Computed values

Bi2In2Se5 (P-3m1), temperature: 300 by Boltzmann equation in PET-MAD, on a structure that the potential relaxed and DFT didn't => average κL at room temperature (MLIP, BTE) 3.15 W m-1 K-1, largest principal value of the lattice thermal conductivity tensor at room temperature (machine learning interatomic potential, phonon BTE) 4.51 W m-1 K-1, LTC in the most thermally resistive direction at room temperature from the phonon Boltzmann equation with MLIP force constants 0.44 W m-1 K-1, ratio of κL along the most conductive direction to that along the least conductive at room temperature (Boltzmann transport, ML interatomic potential) 10.26, mean lattice contribution to the thermal conductivity at room temperature with all elements monoisotopic (Boltzmann equation, machine-learnt potential) 3.20 W m-1 K-1, MLIP-BTE average phonon linewidth normalized by frequency at room temperature 2.35 %
monoclinic ZnBeGe2N4 (Pc, no. 7), temperature: 300 by Boltzmann equation in PET-MAD, on a structure that the potential relaxed and DFT didn't => average κL at room temperature (MLIP, BTE) 43.80 W m-1 K-1, largest principal value of the lattice thermal conductivity tensor at room temperature (machine learning interatomic potential, phonon BTE) 44.85 W m-1 K-1, LTC in the most thermally resistive direction at room temperature from the phonon Boltzmann equation with MLIP force constants 42.48 W m-1 K-1, ratio of κL along the most conductive direction to that along the least conductive at room temperature (Boltzmann transport, ML interatomic potential) 1.06, mean lattice contribution to the thermal conductivity at room temperature with all elements monoisotopic (Boltzmann equation, machine-learnt potential) 48.81 W m-1 K-1, MLIP-BTE average phonon linewidth normalized by frequency at room temperature 0.40 %
trigonal CaIr2P2 (P3221, no. 154), temperature: 300 by Boltzmann equation in PET-OMAD, on a structure that the potential relaxed and DFT didn't => average κL at room temperature (MLIP, BTE) 1.58 W m-1 K-1, largest principal value of the lattice thermal conductivity tensor at room temperature (machine learning interatomic potential, phonon BTE) 2.57 W m-1 K-1, LTC in the most thermally resistive direction at room temperature from the phonon Boltzmann equation with MLIP force constants 1.09 W m-1 K-1, ratio of κL along the most conductive direction to that along the least conductive at room temperature (Boltzmann transport, ML interatomic potential) 2.36, mean lattice contribution to the thermal conductivity at room temperature with all elements monoisotopic (Boltzmann equation, machine-learnt potential) 1.60 W m-1 K-1, MLIP-BTE average phonon linewidth normalized by frequency at room temperature 1.66 %